formula & space group & theory & shortest Cu–O bond length [angstrom] & shortest Li–O bond length [angstrom] & shortest Bi–O bond length [angstrom] \\
\hline
monoclinic Li$_{4}$BiCuO$_{6}$ & C2 & r2SCAN meta-GGA & 2.00 & 2.02 & 2.09 \\